## Al₃GaSb₂As₂ (Pm, no. 6), neutral vacancy on the Al sublattice (site 3 of 3), supercell size: 32 atoms
HSEsol results
remark: doubtful: the moment doesn't fit the electron count, so bands are partly filled on this k-mesh
total spin moment per cell: 1.75 μ_B
maximum atom-resolved spin moment: 0.265 μ_B

## ordered Sn₀.₅Si₀.₅O₂ (Cmmm, no. 65), Bi-on-Sn substitution, +2% (001) epitaxial strain ({001} in tetragonal indexing), dopant fraction 1/4
DFT-PBEsol results
remark: doubtful
total spin moment per cell: 0.249 μ_B
maximum atom-resolved spin moment: 0.055 μ_B